{"formula": "HfN", "sg": "Fm-3m", "case": "dissolved Ta, rich limits set by the pure elements or spontaneous vacancies, ignoring other compounds", "xc": "PBEsol on r2SCAN geometries", "remark": "the same calculation in r2SCAN missed its lab check", "Q (V_Hf mechanism, equilibrium, Hf-rich, from the most stable site) [eV]": 6.65, "equilibrium activation energy for diffusion by the Hf vacancy mechanism, relative to its most stable site (N-rich limit) [eV]": 4.75}